Calculated properties

Task: estimate the r2SCAN meta-GGA result for Ti2IrPt in P4/mmm, tetragonal.
Answer: lightness (L*) 80, a* coordinate in CIELAB color space 2, colour coordinate b* 3 and chroma in the CIE L*a*b* colour space 4

Task: estimate the r2SCAN+rVV10 result for Sc3In3ZrSe8 in R-3m, rhombohedral.
Answer: lightness (L*) 68, a* coordinate in CIELAB color space -1, colour coordinate b* -3 and chroma in the CIE L*a*b* colour space 3

Task: estimate the r2SCAN meta-GGA result for Mg8Au3Bi2 in Cmmm, orthorhombic.
Answer: lightness (L*) 77, a* coordinate in CIELAB color space 5, colour coordinate b* -2 and chroma in the CIE L*a*b* colour space 5

Task: estimate the r2SCAN meta-GGA result for Pd2CuGe4 in R-3m.
Answer: lightness (L*) 85, a* coordinate in CIELAB color space -2, colour coordinate b* 1 and chroma in the CIE L*a*b* colour space 2